First-principles data

W₂Ru₂CuNi₃ [Fmmm, orthorhombic] was studied in RPA@r2SCAN, where its ΔEf equals 0.08 eV per atom.
Within r²SCAN, TiMnFeCo [F4̄3m, cubic] (remark: doubtful) is found to have a density of states within about 0.2 eV of the Fermi energy of 0.893 states/eV per atom, an average vF of 2.296 10⁵ m/s, a spin polarization around the Fermi energy of -30.57 % and a largest atomic spin magnetic moment of 3.153 μ_B.